monoclinic CsTl3K4S4 (Pm, No. 6)
functional: r2SCAN
mean distance from Cs to its 13 nearest neighbours: 3.746 Å
mean distance from Tl to its 13 nearest neighbours: 3.698 Å